| Compound | Case | Theory | Remark | Result |
|---|---|---|---|---|
| β-phase Si3N4(0001) with 6.0 OH and 6.0 NH per nm² and 4.0 HF per nm² adsorbed on it | 1.50 nm² slab cell | r2SCAN+rVV10 | a rebuilt layer, which a real surface needn't reach; the starting surface has a lower form | Bader charge state (average net charge) of newly added F attached to 1 Si -0.88 e; mean bonded F-Si interatomic distance, added F attached to 1 Si 1.592 Å |
| SrO-ended tetragonal SrTiO3(001) after HBr adsorption at 0.8 per nm² on the bare surface | 1.21 nm² slab cell | r2SCAN+rVV10 | - | Bader charge state (average net charge) of newly added Br attached to 2 Sr -0.82 e; mean bonded Br-Sr interatomic distance, added Br attached to 2 Sr 3.191 Å |